Simulation summary

Crystal; Space group; System; Functional; Mean density of states in a window of roughly ±0.4 eV centred on EF [states/eV per atom]
ZrTi3Si8; Amm2; Ga substituting for Si (next to 4 Si and 4 Ti), 1 in 24; r2SCAN; 0.253
Ti₂WMoAl₁₂; I4/mmm, #139; neutral Al-site vacancy (V_Al) (next to 8 Al and 4 Ti), calculated in a cell of 32 atoms; revTPSS; 0.376
Ta₃Mo₂CrN₆; P3m1, #156; O atom occupying a N lattice site (O_N) (site 6 of 6), O doping level: 16.7%; PBEsol; 0.476
Ta6NbC7; R-3m; Si substituting for C (site 4 of 4), 14.3% Si; PBEsol; 0.408